First-principles data

| compound | space group | system | measured | functional | remark | electron work function [eV] |
|---|---|---|---|---|---|---|
| TiTaGe2Si2 | C2 | (100) surface, 4.3 Å film | - | r²SCAN | - | 4.41 |
| W4Mo | - | (100) slab, t_film ≈ 13 Å, surface ∥ parent {211}_cubic, outermost W → Nb | - | GGA-PBEsol | - | 3.72 |
| PdSi | - | (001) slab, about 12 Å thick, with aluminum in place of the outermost silicon | - | r²SCAN | - | 4.09 |
| WTiO4 | I-4m2 | (1 0 0) surface, 5.8 Å thin film | - | r²SCAN | - | 4.20 |
| WGeSi | I4mm | (110) surface, 9.2 Å film | - | GGA-PBEsol | - | 4.44 |
| rutile WO2 | - | (1 0 0) surface, 7.5 Å thin film | WO2 (P21/c): work function = 4.95 eV | GGA-PBE | - | 6.02 |
| V2CrFe | P4/mmm | (1 1 0) surface, 8.1 Å thin film | - | GGA-PBE | doubtful | 4.71 |
| C54 TiGe2 | Fddd | (100) surface, 5.1 Å film | - | DFT-LDA | - | 4.87 |